First-principles data

Task: estimate the LAK ΔSCF on r2SCAN geometries result for an In atom (with a share of the trapped electrons; neighbours O at 2.07 and 2.07 Å; nearest metal Zn at 2.67 Å; 3.11 Å from the defect) at interstitial H (charge -1; as a hydroxyl; nearest metals Ga at 2.3 Å, In at 2.7 Å, Zn at 2.7 Å, In at 2.9 Å and In at 3.0 Å) in amorphous In-Ga-Zn oxide (In:Ga:Zn = 2:1:3) (remark: not checked against measurements; a learned potential made the glass; the structure isn't a minimum in HSE06; it may ionize in a larger cell; metals trap two of the electrons, and in HSE06 such forms are almost never as stable as charge +1; without the cell's charged background, about 0.2 eV higher per unit of positive charge).
Answer: In 3d BE shift vs. mean In BE of the defect-free film -0.63 eV

Task: estimate the LDA on r2SCAN+rVV10 geometries result for a shorted capacitor of wurtzite Al0.67Sc0.33N (0001) on Pt(111) and under W-ended WN(0001) (8 cation planes thick, ordered alloy with zigzag chains of the rarer cation, fcc Pt and NiAs-type WN strained to fit the film, abrupt single-domain model) (remark: not checked against measurements; such voltages were far off in lab checks, mostly with the wrong sign).
Answer: built-in voltage V_bi (top minus bottom electron barrier, D = 0) -0.79 V

Q: What does RPBE give for cubic Co (No. 225) (under [100] uniaxial tensile stress)?
A: The true tensile stress at 1% strain is 1.64 GPa, the true tensile stress at 2.5% strain is 4.10 GPa, the true tensile stress at 5% strain is 8.07 GPa, the true tensile stress at 7.5% strain is 11.7 GPa, the true tensile stress at 10% strain is 15.5 GPa and the true tensile stress at 12.5% strain is 19.1 GPa.

Task: estimate the PBEsol ΔSCF on r2SCAN+rVV10 geometries result for a surface Zr atom (bonded to 6 O, and to S of the adsorbate; 1.3 Å below the adsorbate-free surface's top heavy atom) beside intact adsorbed BuSH on hydroxylated monoclinic ZrO2(-111), with 4.5 bridging OH per nm² (coverage 0.75 per nm²) (remark: its lab check passed, but had no case like this; its calibration, in a metal, may not carry over; at best metastable, as a reacted form is lower; a bond of the surface opens; less sure for a transition metal in a compound).
Answer: Zr 3d5/2 core-level binding energy (CLBE, from the surface's pre-adsorption vacuum level, aligned to one measured peak) 185.91 eV

Q: What does harmonic transition-state theory on rev-vdW-DF2 give for the splitting of surface-bound MoO2I into surface-bound MoOI and one oxygen adatom on the molybdenum/silicon-terminated (110) face of tetragonal MoSi2 (remark: this method missed its lab check on barriers)?
A: The log10 of the forward rate constant in s⁻¹ at 200 °C is 7.5, the log10 of the forward rate constant in s⁻¹ at 300 °C is 8.3, the log10 of the forward rate constant in s⁻¹ at 400 °C is 8.9 and the log10 of the backward rate constant in site⁻¹ s⁻¹ at 300 °C and unit coverages is 7.9.

Task: estimate the r2SCAN ΔSCF on r2SCAN+rVV10 geometries result for a surface Al atom (bonded to 9 Al, and to O of the adsorbate; level with the adsorbate-free surface's top heavy atom; one of 2 alike) beside reacted H2O2 (split into H2O (on Al) and O (on Al)) on Al(111) (clean surface) (surface concentration Γ = 0.91 nm⁻²) (remark: its lab check passed, but had no case like this; other products may be lower).
Answer: Al 2p3/2 core-level binding energy (CLBE, Fermi-level reference, aligned to one measured peak) 73.11 eV, Al 2p3/2 binding energy shift relative to the substrate peak 0.46 eV, initial-state Al 2p3/2 chemical shift referenced to the substrate signal 0.36 eV and Al 2p3/2 XPS shift due to final-state effects, measured from the substrate's own peak 0.10 eV

Q: What does r2SCAN with semicore states give for an In atom (bonded to 6 O at 2.04 to 2.30 Å) in amorphous In-Ga-Zn oxide (In:Ga:Zn = 2:1:2) (defect-free, quenched sample 5) (remark: such values missed their lab check, which had only other elements; a learned potential made the glass)?
A: The ¹¹⁵In quadrupolar coupling constant C_Q is -145 MHz.

Task: estimate the optB88-vdW//rev-vdW-DF2 result for the breakdown of surface-bound SiCl2CH3 to adsorbed CH3 and SiCl2 fragments on (010)-oriented ScSi (Sc/Si surface termination, unit cell edges c < a < b) (remark: not checked against measurements).
Answer: ΔE_r (each adsorbed species calculated separately) 0.16 eV

Q: What does hybrid DFT (HSE06) give for diffusion of the B interstitial or interstitialcy along the Σ3 (112)[1-10] symmetric tilt grain boundary in diamond-cubic Si (q = 0 e) (remark: not checked against measurements)?
A: The activation energy for migration along [1-10] is 1.14 eV and the activation energy for migration along [11-1] is 1.49 eV.

Task: estimate the RPBE//rev-vdW-DF2 result for (CH3)2NNH2 on Mo(110) in the presence of preadsorbed acac (2.3 ligands/nm²) (1.75 nm² cell, acac: acetylacetonate) (remark: the same calculation in rev-vdW-DF2 missed its lab check on clean surfaces; the layer has a lower arrangement that the search missed).
Answer: E_ad (negative = bound) 0.62 eV

Task: estimate the DFT (r2SCAN) result for an O atom (bonded to 2 Ga and 1 Zn; 3.25 Å from the defect) at an O vacancy (charge 0; the missing O was bonded to 2 Ga and 1 Zn; nearest metals Ga at 1.4 Å, Zn at 1.8 Å, Ga at 2.0 Å, Zn at 3.1 Å and Zn at 3.2 Å) in gallium zinc oxide (amorphous, 1 Ga per 1 Zn) (remark: such values missed their lab check; a learned potential made the glass).
Answer: ¹⁷O NMR quadrupolar coupling parameter C_Q -3.26 MHz and η_Q 0.83

Q: What does r2SCAN-D4//ωB97X-D3(BJ) give for a gas-phase oxidative-addition intermediate (reactants RuH2(PF3)3 + SiH4, product RuH3(SiH3)(PF3)3) (singlet state, after bond formation but before bond cleavage) (remark: not checked against measurements)?
A: The enthalpy relative to the separated reactants at 298 K is -124.3 kJ mol⁻¹.

Task: estimate the r2SCAN with HSE06 band edges result for Ag at an interstitial site (Ag_i) in monoclinic ordered Sc0.125Al0.875N (No. 8) (alloy with ordered site occupancies) (remark: a lower state may be missing; a further charge may be stable).
Answer: lowest stable charge state -1 e

Task: estimate the HISS result for interstitial carbon near the interface between amorphous Al2O3 and the underlying amorphous InGaZn4O7 (interface 1, 1.8 Å into a-InGaZn4O7, charge +4: bonded to 3 O, charge 0: bonded to 1 O + 2 Zn) (remark: one site in one model; one charge is only metastable; not converged with the cell's size; its depth differs with its charge; the same calculation in HSE06 missed its lab check).
Answer: E(+2/+1) − E_V, with E_V of amorphous InGaZn4O7 4.50 eV

Q: What does RPBE give for an ordered substitutional alloy with Ge occupying 1/8 of the In sites in InP (No. 216) (In7GeP8 (F-43m), uncharged cell, stretched in the [111] direction with all other strains free to relax)?
A: The true tensile stress at 15% strain is 8.63 GPa, the true tensile stress at 16.3% strain is 8.68 GPa, the true tensile stress at 17.5% strain is 8.65 GPa, the true tensile stress at 18.8% strain is 8.36 GPa and the true tensile stress at 20% strain is 7.85 GPa.

Task: estimate the PBEsol on HSE06 geometries result for the complex formed by a substitutional Ca impurity at the Al site and a substitutional C impurity at the O site (CaAl–CO) in alpha-Al2O3 (No. 167) (charge -1, spin 1, about C1 symmetry, nucleus: Al with 5 O at 1.85 to 1.98 Å and 1 C at 2.08 Å, 2.08 Å from the atom with the most spin).
Answer: quadrupole coupling constant C_Q(²⁷Al) -3.70 MHz and spin density integrated over the atom's Voronoi cell 0.061 electrons

Q: What does DFT-PBEsol give for tetragonal (P42/nmc) HfO2 co-doped with 3.12 at.% Ca and 3.12 at.% Mo (cation basis) (stress-free, Hf30CaMoO64 SQS supercell, one configuration) (remark: not checked against measurements; the tetragonal cell is distorted, and is tetragonal only on average)?
A: The ⟨ε_∞⟩ is 5.20.

Q: What does hybrid DFT (HSE06) give for the complex formed by an O self-interstitial and a substitutional Si impurity at the Hf site (O_i–Si_Hf) in ordered Hf0.5Zr0.5O2 (No. 7) (polar orthorhombic phase, Hf and Zr in alternate (001) planes, charge -1, spin 1/2, about C1 symmetry, nucleus: O with 2 Zr at 2.03 to 2.18 Å and 1 Hf at 2.12 Å, 4.57 Å from the atom with the most spin) (remark: this charge is never the stable one)?
A: The ¹⁷O principal hyperfine coupling constant (smallest in magnitude) is -1.22 MHz, the principal component of A(¹⁷O) with the second-largest magnitude is -1.26 MHz, the principal component of A(¹⁷O) with the largest absolute value is -10.8 MHz and the core-polarization contribution to the ¹⁷O isotropic hyperfine coupling constant is 2.50 MHz.

Task: estimate the ωB97M-V//ωB97X-D3(BJ) result for the gas-phase protolysis Co(EtCp)2 + CH3OH → Co(CH3O)(EtCp) + EtCpH (EtCpH: 1-ethylcyclopentadiene) (remark: this method missed its lab check on activation energies; the saddle lies below the separated products).
Answer: ΔH‡ for the quartet channel at T = 298 K referenced to the isolated reactants 64.2 kJ mol⁻¹

Q: What does hybrid DFT (HSE06) give for Pd on Ge's site in cristobalite-like GeSe2 (I-42d)?
A: The Pd–Se nearest-neighbour bond length for charge -2 is 2.45 Å, the displacement of Pd from the lattice site in charge state -2 is 0.03 Å, the Pd–Se nearest-neighbour bond length for charge -3 is 2.44 Å and the displacement of Pd from the lattice site in charge state -3 is 0.63 Å.

Q: What does DFT (r2SCAN) give for a substitutional Pd impurity at the Al site (PdAl) in monoclinic Al7BN8 (No. 8) (alloy with ordered site occupancy, 4b crystallographic site with 4 adjacent nitrogen atoms, 1.90 Å away on average)?
A: The Pd–N nearest-neighbour bond length for charge +3 is 2.05 Å, the displacement of Pd from the lattice site in charge state +3 is 0.33 Å, the Pd–N nearest-neighbour bond length for charge +2 is 2.10 Å, the displacement of Pd from the lattice site in charge state +2 is 0.36 Å, the Pd–N nearest-neighbour bond length for charge +1 is 2.03 Å and the displacement of Pd from the lattice site in charge state +1 is 0.29 Å.

Task: estimate the ωB97M-V/SMD//B3LYP-D4 result for the aqueous cleavage of the Si-N bond of Si(NH2)2(OH)-NH2 (a cluster model of silicon nitride) by H3PO4 with H3O⁺ (3 further explicit waters, etchant at 1 mol/L, its parts already together, associative path) (remark: this method missed its lab check; ωB97M-V's Si-N barriers are far below those from measured etch rates).
Answer: Δ‡G at 25 °C (greatest increase from the reactants or any preceding local minimum) 40.0 kJ mol⁻¹ and per-bond log10 TST rate (rate in s⁻¹) for 1 M preassociated etchant at T = 25 °C 5.8

Task: estimate the optB86b-vdW on r2SCAN geometries result for Ge diffusing by the vacancy mechanism in hexagonal WC (No. 187) (occupying the C lattice site, associated with a missing C atom) (remark: not checked against measurements).
Answer: vacancy–solute binding energy, positive for attraction 0.22 eV

Task: estimate the ωB97X-D3(BJ) result for gaseous MgCp(vinyl)⁺ (doublet, cation of: (cyclopentadienyl)(vinyl)magnesium).
Answer: zero-point energy 3.364 eV

Task: estimate the DD-r2SCAN result for the complex formed by a substitutional F impurity at the O site and a substitutional Al impurity at the Si site (FO–AlSi) in zircon-type ZrSiO4 (energetically preferred configuration in each charge state) (remark: the supercell may bias an open shell's anisotropy; not checked against measurements).
Answer: minimum principal component of the elastic dipole tensor, charge state -1, Fermi level at the valence band maximum (positive for expansion) 10.8 eV, intermediate principal component of the defect elastic dipole in charge state -1, Fermi energy at the valence-band maximum, positive for a defect that expands the host 12.8 eV and largest principal elastic dipole component, q = -1, Fermi level referenced to and set at the VBM (positive sign for lattice dilation) 19.9 eV

Q: What does DFT (r2SCAN) give for interstitial H in amorphous In-Sn-Zn oxide (In:Sn:Zn = 1:1:1) (150-atom sample no. 5, Fermi level at the conduction band minimum, against ½H2) (remark: a learned potential made the glass; not checked against measurements)?
A: The defect formation energy at the lowest-energy site, q = +1 is -1.59 eV and the minimum E_form over sites (q = -1, non-hydride structures omitted at q = -1) is 0.68 eV.

Task: estimate the ωB97M-V//ωB97X-D3(BJ) result for the gas-phase oxidative addition Pt(CH3)2(CO) + GeH4 → PtH(GeH3)(CH3)2(CO) (remark: this method missed its lab check on transition metals' reaction enthalpies; a species has a lower, rearranged form; the bond is only partly broken in the product).
Answer: enthalpy change from reactants to products at 298 K -75.1 kJ mol⁻¹, reaction free energy ΔG at 100 °C and 1 bar -21.9 kJ mol⁻¹, reaction free energy ΔG at 200 °C and 1 bar -7.2 kJ mol⁻¹, reaction free energy ΔG at 300 °C and 1 bar 7.3 kJ mol⁻¹ and reaction free energy ΔG at 400 °C and 1 bar 21.7 kJ mol⁻¹

Task: estimate the DD-r2SCAN result for an oxygen–indium divacancy (VO–VIn) in bixbyite In2O3 (No. 206) (In sublattice position coordinated by 6 O atoms, mean separation 2.19 Å, total spin magnetization 1 μB (charge state 0), 0 μB (charge state -1)) (remark: one charge is never the lowest (negative U)).
Answer: acceptor level (0/-1) above E_v 1.99 eV and acceptor level (0/-1) below E_c 1.53 eV

Task: estimate the rev-vdW-DF2 result for the reaction Cu(P(CH3)3)(acac)* → Cu(CH3C(O)CHC(CH2)O)(P(CH3)3)* + H* on Al-terminated θ-CuAl2(001) precovered with 16.4 H per nm² (1.83 nm² cell, acac: acetylacetonate) (remark: this method missed its lab check on clean surfaces' barriers; the surface itself rearranges; the layer rearranges into a higher form than its reference, and a lower one may exist; may include a further rebuilding of the surface; a lower path, on which other bonds change too, may exist; the clean surface was searched harder than the layer).
Answer: difference in gas-referenced transition-state energy between the covered and clean surfaces (covered − clean) 1.86 eV

Task: estimate the r2SCAN+rVV10 result for SrZrO3 (perovskite, 8 f.u.) with In-for-Zr substitution (×2) and O vacancy (×1) (most stable configuration found, stress-free, Pm symmetry, pseudocubic setting (a ≤ b ≤ c)) (remark: this method missed its lab check).
Answer: polar soft-mode frequency ω_SM along a 107 cm⁻¹, soft-mode frequency ω_s in the b direction 222 cm⁻¹, frequency of the soft mode polarized along c 232 cm⁻¹, fraction of the a-axis ionic permittivity due to the soft mode 0.18, fraction of the b-axis ionic permittivity due to the soft mode 0.32 and soft-mode fraction of the ionic dielectric tensor component ε_ion,cc 0.15

Q: What does DFT (r2SCAN) give for vanadium impurity atoms dissolved in orthorhombic Ni2Si (No. 62) (rich limits from the elemental reference phases or the onset of spontaneous vacancy formation, neglecting secondary compound phases) (remark: this method missed its lab check)?
A: The equilibrium activation energy Q for diffusion via Ni vacancies in the Ni-rich limit, measured from its lowest-energy site is 3.36 eV and the equilibrium activation energy for diffusion by the Ni vacancy mechanism, relative to its most stable site (Si-rich limit) is 1.95 eV.

Q: What does optB86b-vdW on r2SCAN geometries give for V migration by the vacancy mechanism in MoP (P-6m2) (on Mo's site, paired with a vacancy of Mo) (remark: not checked against measurements)?
A: The vacancy–solute binding energy, positive for attraction is 0.00 eV.